Computed values

Calculations on CoIn2 [Fddd] (+1.5% uniaxial strain along [001]) with HISS yield a theoretical band gap of 0.00 eV. With r2SCAN, we obtain for FeAlGe [I4mm] a near-Fermi-level density of states (DOS, window half-width ≈ 0.2 eV) of 0.187 states/eV per atom, a mean Fermi velocity ⟨vF⟩ of 5.591 10⁵ m/s, a spin polarization around the Fermi energy of 99.99 %, a GH of 90.65 GPa, a Young's modulus (Voigt–Reuss–Hill average) of 227.2 GPa and an elastic modulus C11 of 222.0 GPa. Calculations on Mn3Au4In [I4/mmm] with PBEsol+DMFT (remark: not the ground state) yield a largest screened d-shell local moment in the paramagnetic phase of 3.810 μ_B and a largest instantaneous d-shell magnetic moment of 3.905 μ_B. Calculations on Sn3SeTe2 [P-3m1] (+0.5% uniaxial strain along [0001]) with LDA yield a theoretical band gap of 0.00 eV. With SevenNet-l3i5 (machine-learned potential), we obtain for Zr3AlO [Cmcm] an E_f of -1.26 eV atom⁻¹. Calculations on Cr4AgHgSe8 [F-43m] (spins tetrahedral) with LDA yield a maximum spin magnetic moment on a single atom of 2.667 μ_B and an energy relative to the ferromagnetically initialized state of 81.17 meV per Cr atom. With PET-OMat-S (machine-learned potential), we obtain for Ta7Nb [C2/m] a GH of 31.15 GPa, a Young's modulus (Voigt–Reuss–Hill average) of 88.48 GPa, a Hill-averaged Poisson ratio of 0.420, a longitudinal sound speed in the polycrystalline material of 3.829 km s⁻¹, a polycrystalline transverse sound velocity of 1.420 km s⁻¹ and a Debye temperature from elastic constants of 182.2 K. With vdW-DF2, we obtain for MgLa3O [Pm-3m] (at 0.5 GPa) a theoretical band gap of 0.00 eV. Calculations on Hf2TiVO8 [Pmm2] with LDA+U yield a theoretical band gap of 0.87 eV. Calculations on Mg4Nb2S9 [P6_3/m] with HSE06 yield a density ρ of 3.088 g/cm³, a mean NN distance of 2.367 Å, a lattice parameter a of 6.350 Å, a cell length c of 17.60 Å and an average distance from the S site to its first coordination shell of 2.532 Å. With r2SCAN+D3(BJ), we obtain for C28H24N2O4S4 [P-1] (at 1 GPa) a lattice parameter a of 4.602 Å, a lattice parameter b of 10.78 Å, a cell length c of 12.42 Å, a density ρ of 1.645 g/cm³, a mean NN distance of 1.202 Å and a shortest C–neighbor distance in the first coordination shell of 1.079 Å. Calculations on Cs2PdH6 [Fm-3m] (on the lattice of Rb2PdH6) with SOGGA yield a bulk elastic modulus of 25 GPa. Calculations on RbAg3Br6 [Cmmm] with r2SCAN yield a density ρ of 4.801 g/cm³, a mean NN distance of 2.684 Å, a lattice parameter a of 9.792 Å, a lattice parameter b of 14.48 Å, a cell length c of 4.333 Å and an average distance from the Br site to its first coordination shell of 2.749 Å. With PET-OMat-S (machine-learned potential), we obtain for Pd3Au2AgPb2 [Amm2] (remark: without LO-TO splitting) a top zone-centre optical mode of 143 cm^-1. With HSE06, we obtain for Ca3GeO5 [I4/mcm] a theoretical band gap of 4.41 eV. Calculations on La2P [I4/mmm] (-2.25% biaxial strain in the (001) plane, other dimensions held) with r2SCAN yield a mean NN distance of 3.077 Å, a shortest La–neighbor distance in the first coordination shell of 3.035 Å and a distance from lanthanum to the furthest atom in its first coordination sphere of 3.170 Å. Calculations on CoNi [Pmma] (at 20 GPa) with PBEsol yield a lattice parameter a of 3.884 Å, a lattice parameter b of 2.377 Å, a cell length c of 4.185 Å, a density ρ of 10.11 g/cm³, a mean NN distance of 2.366 Å and a shortest Co–neighbor distance in the first coordination shell of 2.365 Å. Calculations on Rb2K2AgAuP2 [Pm] (-1.5% biaxial strain in the (010) plane) with HSE06 yield a lattice parameter a of 6.261 Å, a lattice parameter b of 12.58 Å, a cell length c of 6.264 Å, a density ρ of 4.302 g/cm³, a mean NN distance of 2.889 Å and a shortest Ag–neighbor distance in the first coordination shell of 2.438 Å. With WC, we obtain for Rb2SrCdAs2 [P-4m2] an electron effective mass m* of 0.10 m_0. Calculations on V4Nb [R-3m] with LDA yield a near-Fermi-level density of states (DOS, window half-width ≈ 0.2 eV) of 1.736 states/eV per atom. Calculations on SrBi2O6 [P-31m] (at 5 GPa) with HSE06 yield a theoretical lowest direct bandgap of 3.163 eV and a mh* (harmonic average over directions) of 4.052 m_0. With SevenNet-l3i5 (machine-learned potential), we obtain for Ba2Ni3PdP8 [P-4m2] a volume of 18.4 A^3/atom. With rev-vdW-DF2, we obtain for MgBePbGeAs4 [C2] (remark: doubtful: it includes the strain energy of another functional's geometry) an E_f of -0.10 eV atom⁻¹. With PBEsol, we obtain for NbNi8 [I4/mmm] (-0.75% biaxial strain in the (100) plane) a volume of 10.9 A^3/atom.